* intermediate of the gas-phase ligand exchange Ir(acac)(cod) + BCl3 → Ir(cod)Cl + BCl2OC(CH3)(CHC(CH3)(O)), singlet, with both the old and the new bonds; acac: acetylacetonate, cod: 1,5-cyclooctadiene: ωB97X-D3(BJ) B-O bond distance (bond that forms during the reaction) 1.48 Å, B-O Mayer bond order (bond formed by the reaction) 0.83
* transition state of the gas-phase ligand exchange Rh(acac)(cod) + BCl3 → Rh(cod)Cl + BCl2OC(CH3)(CHC(CH3)(O)), singlet path, step 2 of 2; acac: acetylacetonate, cod: 1,5-cyclooctadiene: ωB97X-D3(BJ) B-O bond distance (bond that forms during the reaction) 1.37 Å, B-O Mayer bond order (bond formed by the reaction) 1.29